Computed values

Within RPBE ΔSCF on r²SCAN+rVV10 geometries, an O atom (in C6H5CoO; bonded to C) of the adsorbed product of the step CoCp(CO)2 → Co(C5H5)(CO)* + CO* on Al(111) (clean surface) (coverage = 0.91/nm2) (remark: not checked against measurements; the product may have lower forms) is found to have a ΔEB(O 1s) + Φ(adsorbate-free surface), relative to gaseous (C5H5)Co(CO)2, O bonded to C of -2.55 eV.

Within a mean-field microkinetic model on r²SCAN+rVV10//rev-vdW-DF2 (worse than guessing on published processes), the thermal ALD cycle Ni(CO)4 → purge → Al(CH3)2Cl → purge → H2 → purge for Ni2Al3 on the Al-terminated (10-11) surface of Ni2Al3 (doses: 10 Pa for 2 s then 100 Pa for 10 s then 100 Pa for 10 s, with 5 s purges) (remark: this model missed its lab check; growth from the precursor alone may be false; the model has no sink for the precursor's carbon, so any that stays limits growth; no growth of Ni2Al3, with solid C favoured; that may be false, as this functional puts deposition too far uphill; not yet steady; a gap in growth may be false, as a full layer can jam in the model) is found to have a net per-cycle Al growth at 200 °C of 0.0064 atoms/nm² and a net per-cycle Ni growth at 200 °C of 0.00 atoms/nm².

Within DD-PBE0 on HSE06 geometries, the Y-Al pair (Y_Hf–Al_Hf) in m-HfO2 (charge -1, spin 1/2, about C1 symmetry, nucleus: Hf with 7 O at 2.07 to 2.21 Å, 3.17 Å from the atom with the most spin) (remark: this charge is never the stable one; the isotropic part lacks core polarization) is found to have a Hf-177 isotropic HFCC of -8.37 MHz and an axial part (A∥ − A_iso)/2 of the ¹⁷⁷Hf hyperfine tensor of -0.37 MHz.

the gas-phase proton-transfer reaction ZrHCl3 + H2 → ZrH2Cl2 + HCl was studied in CCSD(T)//ωB97X-D3(BJ) (remark: the same calculation in ωB97M-V missed its lab check on transition metals' reaction enthalpies), where its molar reaction enthalpy ΔrH at T = 298 K equals 203.7 kJ/mol.

Within DFT (r2SCAN), chlorine incorporated in place of oxygen in an amorphous oxide of In, Ga and Zn in the atomic ratio 1:4:1 (remark: a learned potential made the glass; not checked against measurements; some of its traps are shallow in r2SCAN, and may ionise in a larger cell) is found to have a standard deviation of the (+1/-1) charge transition level over sites of 0.28 eV.

Ge(OH)3-OSiH3 + F⁻(aq) (Ge–O cleavage, SiGe oxide cluster model) (6 additional explicit water molecules, 1 M etchant, associative mechanism) was studied in PBE0-D3(BJ)/SMD//B3LYP-D4 (remark: this method missed its lab check; the change with temperature is unreliable), where its log10 of the pseudo-first-order Eyring rate constant per bond in s⁻¹ at 80 °C and 1 mol/L etchant equals 4.0.

The etch step *RuO2 + *F → RuO2F(g) (the Ru is an adatom, and takes F from the terrace) on Ru(10-10) with 9.8×10¹⁴ cm⁻² F adsorbed on the terrace (surface unit cell of 0.92 nm²) was studied in r²SCAN+rVV10 (remark: r2SCAN+rVV10's magnetism here may be an artefact), where its ΔZPE of the barrier equals -0.01 eV.

Within HISS, an O-vacancy–H complex, i.e. one H sitting in V_O, in a-In2O3 (150 atoms per supercell) (EF − E_CBM = 0, vs. ½O2 and ½H2) (remark: a learned potential made the glass; not checked against measurements; some of its traps are shallow in r2SCAN, and may ionise in a larger cell) is found to have a standard deviation of the site-dependent formation energy for the charge state q = -1 of 1.02 eV.

Within DFT-PBEsol, random substitution of silicon by fluorine in orthorhombic TiSi2 (No. 70) (defect-to-lattice-site ratio 6.2:100, corresponding to 9% of the silicon positions) (remark: many defects may have changed form on relaxing) is found to have a minimum F–F nearest-neighbor distance of 2.34 Å, a shortest F–Ti distance of 1.95 Å, a shortest F–Si distance of 2.36 Å, a minimum Ti–Ti nearest-neighbor distance of 2.73 Å, a shortest Ti–Si distance of 2.46 Å and a minimum Si–Si nearest-neighbor distance of 2.34 Å.

Within DFT (r2SCAN), the vacancy-Mg pair (Va_Ga–Mg_Ga) in GaAs (charge state -2) is found to have an atoms-in-molecules (AIM) charge of one arsenic atom 4.3 Å from the defect's center of -0.89 e, an avg. Bader charge (2 Ga sites, 4.3 Å from defect center) of 0.63 e, an atoms-in-molecules (AIM) charge of one gallium atom 5.1 Å from the defect's center of 0.63 e and an atoms-in-molecules (AIM) charge of one gallium atom 5.5 Å from the defect's center of 0.64 e.

A Ga atom (bonded to 4 O; 2.34 Å from the defect) at interstitial H (charge -1; as a hydroxyl; nearest metals Ga at 2.3 Å, Ga at 2.4 Å, Ga at 2.6 Å, Zn at 2.7 Å and Ga at 3.1 Å) in a-GaZnO (Ga:Zn = 5:1) was studied in DFT (r2SCAN) (remark: such values missed their lab check; a learned potential made the glass; metals trap two of the electrons), where its ⁷¹Ga quadrupole coupling C_Q (eQV_zz/h) equals 16.9 MHz and its ηQ equals 0.48.

Within PBEsol on HSE06 geometries, N on O's site next to Sc on Zr's site in monoclinic ZrO2 (P21/c) (charge +1, spin 1/2, on the O site with 3 Zr at a mean 2.09 Å, about C1 symmetry, nucleus: Zr with 6 O at 2.06 to 2.27 Å and 1 N at 2.25 Å, 2.25 Å from the atom with the most spin) (remark: the isotropic part lacks core polarization) is found to have a Zr-91 spin-dipolar hyperfine constant A_dip (A∥ = A_iso + 2A_dip) of 0.63 MHz.

Co on Sn's site in rutile SnO2 (P42/mnm) (charge 0, spin 1/2, about D2h symmetry, nucleus: O with 1 Co at 1.93 Å and 2 Sn at 2.08 to 2.09 Å, 1.93 Å from the atom with the most spin, mean of 4 alike) was studied in DD-PBE0 on HSE06 geometries, where its isotropic part of the ¹⁷O hyperfine tensor equals 0.23 MHz, its axial component of the ¹⁷O hyperfine tensor, (A∥ − A_iso)/2 equals 8.54 MHz, its ¹⁷O quadrupole coupling constant equals 8.17 MHz and its ∫(ρ↑ − ρ↓) dV over the atom's Voronoi cell equals -0.034 electrons.

MoI4 adsorbed on (112)-oriented, Si-terminated tetragonal MoSi2 after prior adsorption of 8.1 Cl atoms/nm² (1.24 nm² surface supercell) was studied in r²SCAN+rVV10//rev-vdW-DF2 (remark: the same calculation in rev-vdW-DF2 missed its lab check on clean surfaces; the surface itself rearranges; it may split as it lands; an adsorbed state may be short-lived; the layer has a lower arrangement that the search missed; may include a further rebuilding of the surface; it binds differently on the clean surface), where its change in adsorbate binding energy from the clean surface (positive = weakened, negative = strengthened) equals 2.91 eV.

the reaction Al(N(CH3)2)(C2H5)2* → Al(N(CH3)2)(C2H5)* + C2H5* on Al-terminated D023-ZrAl3(110) was studied in rev-vdW-DF2 (remark: this method missed its lab check), where its reaction barrier measured from the adsorbed reactant equals 0.19 eV and its Ea,app (from the gas-phase reactant) equals -1.95 eV.

Within HSE06 on r²SCAN geometries, GaAlAs2 (P-4m2) containing 1.4×10²¹ Be atoms/cm³ in place of 12.5% of the Al atoms (ordered alloy, periodic dopants in charge state q = 0, undoped lattice parameters from r2SCAN, w/o SOC) (remark: this method missed its lab check) is found to have a calculated dopant-induced band-gap change ΔEg between host-derived band edges of -0.096 eV.

Within r²SCAN+rVV10, the band of the Sn-O stretch of OH bonded to Sn (one mode per cell) at the reacting site after the step Sn-O-H* + HfCl4 → Sn-O-HfCl3* + HCl (earlier: SnCl4 binds at O-H and loses Cl as HCl, then H2O replaces the grafted group's Cl with OH, releasing HCl (three times)) on alpha-cristobalite SiO2 (101) surface carrying 4.9 × 10¹⁴ single silanols/cm² (1.6 nm² supercell) (remark: such values missed their lab check in r2SCAN+rVV10; the product may have lower forms) is found to have a harmonic frequency of 594 cm-1.

The reaction N-H* + Fe(iPr-amd)2 → N-Fe(iPr-amd)* + HiPr-amd (first ligand exchange; iPr-amd = N,N'-diisopropylacetamidinato) on β-Si3N4(0001) with 6.0 NH2 and 6.0 NH per nm² (1.50 nm² cell) was studied in transition-state theory on HSE06-D3(BJ)//r²SCAN+rVV10 (remark: r2SCAN+rVV10 missed its lab check on barriers; the products lie above the transition state), where its log10 of the rate coefficient in s⁻¹ for crossing the barrier out of the adsorbed state at 100 °C equals 6.7, its log10 of the rate coefficient in s⁻¹ for crossing the barrier out of the adsorbed state at 200 °C equals 8.0, its log10 of the rate coefficient in s⁻¹ for crossing the barrier out of the adsorbed state at 300 °C equals 8.8 and its log10 of the rate coefficient in s⁻¹ for crossing the barrier out of the adsorbed state at 400 °C equals 9.3.

Within DD-r²SCAN, the N-S pair (N_i–S_Si) in Si (lowest-energy structure taken separately for each charge) is found to have a lowest principal value of the force dipole tensor at defect charge q = +1, Fermi level at the top of the valence band (positive when it dilates the crystal) of -0.9 eV, an intermediate principal value of the elastic dipole tensor (positive = expansive) for charge state +1, Fermi level at the VBM of 1.2 eV and a highest principal component of the elastic dipole tensor, P_max (charge state +1, Fermi level at the valence band maximum, positive for expansion of the host) of 19.3 eV.

the decomposition of surface-bound CH3OH to surface-bound CH3O and H on Mo(321) with 7.2 coadsorbed Cl atoms per nm² (1.11 nm² surface supercell) was studied in RPBE//rev-vdW-DF2 (remark: any barrier to entering the layer is left out), where its Ea,app (from the gas-phase reactant) equals 0.32 eV.

Within hybrid DFT (HSE06), a Mg substitutional on Ti (Mg_Ti) in rutile TiO2 (No. 136) (total magnetic moment 1 μB for q = -1 and 0 μB for q = -2) (remark: one charge is never the lowest (negative U); depends on the cell's size; the host also self-traps holes; such energies were too low in their lab check) is found to have a vertical photoionization energy for hole emission from charge state -1 of 1.84 eV.

An In atom (with a share of the trapped electrons; neighbours O at 2.13, 2.19, 2.21, 2.28 and 2.41 Å; nearest metal Ga at 2.63 Å; 1.92 Å from the defect) at an O vacancy (charge 0; the missing O was bonded to 1 In and 2 Ga; nearest metals Ga at 1.5 Å, In at 1.9 Å, Ga at 2.2 Å, Ga at 3.4 Å and Ga at 3.5 Å) in amorphous In-Ga-Zn oxide (In:Ga:Zn = 3:2:1) was studied in HSE06 ΔSCF on r²SCAN geometries (remark: not checked against measurements; a learned potential made the glass), where its In 3d binding energy relative to the average for indium in the defect-free film equals -0.67 eV.

Within hybrid DFT (HSE06), an Y substitutional on Ge (Y_Ge) in alpha-quartz GeO2 (total magnetic moment 2 μB for q = +1 and 1 μB for q = 0) (remark: it has rearranged away from the named sites; the same atoms are lower as another defect; the spin is unsure) is found to have a (+1/0) charge transition level above the VBM of 1.14 eV and a (+1/0) charge transition level below the CBM of 4.44 eV.

Within r²SCAN + defect scattering theory, one added atom of zirconium in cubic Zr3Al (No. 221) (having replaced one Al by kick-out, that Al pushed off its site) (remark: not checked against measurements; a host atom left its site as it relaxed) is found to have a specific residual resistivity (dilute limit) of 63.3 μΩ cm per at.%.

Sn on In's site next to a vacancy of In in InGaZnO4 (P2/m) (Ga and Zn ordered in rows, charge -1, spin 1/2, on the In site with 6 O at a mean 2.19 Å and the In site with 6 O at a mean 2.19 Å, about C1 symmetry, nucleus: In with 6 O at 2.11 to 2.27 Å, 3.98 Å from the atom with the most spin) was studied in r²SCAN on HSE06 geometries, where its ¹¹⁵In nuclear quadrupole coupling constant equals -137 MHz and its ∫(ρ↑ − ρ↓) dV over the atom's Voronoi cell equals 0.000 electrons.

Within DFT (r2SCAN), an O atom (bonded to 2 Ga and 1 Zn; 3.66 Å from the defect) at interstitial H (charge +1; as a hydroxyl; nearest metals Zn at 2.3 Å, Ga at 2.4 Å, Zn at 2.5 Å, Ga at 2.7 Å and Ga at 3.2 Å) in a-GaZnO (Ga:Zn = 2:1) (remark: such values missed their lab check; a learned potential made the glass; includes a lasting rearrangement of the glass) is found to have a C_Q (e²qQ/h) of ¹⁷O of 4.65 MHz and a ηQ of 0.68.

Within hybrid DFT (HSE06), a C vacancy with added 3 H near the interface of nitrided SiO2 on the polar faces of 4H-SiC (3.8 Å into the 4H-SiC from interface 1 (4H-SiC Si face (0001), SiO2 nitrided)) (remark: one site in one model) is found to have a net spin magnetic moment in charge state -1 of 0.00 Bohr magnetons.

Within RPBE//rev-vdW-DF2, the elementary step HCOOH(ad) → CHOH(ad) + O(ad) on acac-modified Ir(111) (ligand density 1.9 nm⁻²) (1.61 nm² cell, acac: acetylacetonate) (remark: not checked against measurements) is found to have an energy change of the surface reaction, each species adsorbed on its own of 0.31 eV.

Within r²SCAN+rVV10, the ligand transfer F* + Al(CH3)3 → CH3* + AlF(CH3)2, which hands CH3 to a top Mg atom (originally bonded to 5 F; already with 1 CH3 in place of as many F) on MgF2(110) facet (surface unit cell of 1.58 nm²) (remark: the product has a lower form) is found to have a bond length of the newly formed C–Mg bond in the product state of 2.33 Å.

Within ωB97M-V//ωB97X-D3(BJ), an intermediate of the gas-phase ligand exchange Nb((CH3)3CN)(N(CH3)2)3 + BCl3 → Nb((CH3)3CN)(N(CH3)2)2Cl + BCl2N(CH3)2 (singlet, with both the old and the new bonds) (remark: not checked against measurements) is found to have a ΔH(298 K) relative to separated reactants of -184.4 kJ/mol.

SiH3SiH2 on CH2CHCH2-precovered (2.9 nm⁻²) Ni-terminated δ-Ni2Si(100), b<a<c (1.05 nm² surface supercell) was studied in r²SCAN+rVV10//rev-vdW-DF2 (remark: the same calculation in rev-vdW-DF2 missed its lab check on clean surfaces; the layer rearranges into a higher form than its reference, and a lower one may exist; an adsorbate has partly split; a bond is so stretched that an adsorbate may be little more than its pieces), where its change in adsorbate binding energy from the clean surface (positive = weakened, negative = strengthened) equals 1.16 eV.

Within RPBE//rev-vdW-DF2, PH adsorbed on Al/Cu-terminated η2-CuAl(001) (axes b < c < a) (remark: the same calculation in rev-vdW-DF2 missed its lab check) is found to have a formation energy referenced to gas-phase PH3 and H2 of -0.73 eV.